GaTe, sheet, two layers, turned 180°, Te over a hollow / HSEsol / calculated electronic band gap 1.40 eV